First-principles data

DD-RSH-CAM predicts that bromine replacing selenium (Br(Se)) in Ba₂TeSe₂ in No. 139 (remark: further charges may be stable) has a transition level above valence band (+1/-1) of 1.49 eV and a transition level below conduction band (+1/-1) of 0.77 eV. r²SCAN+rVV10 predicts that a statistically disordered mixed crystal of Sc₂Te₁.₈₇₅S₁.₁₂₅ in No. 70 has a volume of 26.3 Å³ per atom.